First-principles data

When Pt_Si–Se_Si in c-elemental silicon (spin-polarized, total moment 0 μB at charge state +2 and 1 μB at charge state +1) is calculated with HISS (remark: this method missed its lab check), the ε(2+/1+) − Ev is 0.40 eV and the Ec − ε(2+/1+) is 1.02 eV.

When a substitutional P impurity at the C site neighboring a substitutional vanadium impurity at the Si site in 4H-carborundum (space group P6_3mc) (ground-state configuration in each charge state) is calculated with r²SCAN (remark: not checked against measurements), the ε(1+/0) − Ev is 1.28 eV, the pressure coefficient of ε(+1/0) − EV is 10 meV/GPa and the pressure coefficient of the depth of the (+1/0) charge transition level below the conduction band edge is -8 meV/GPa.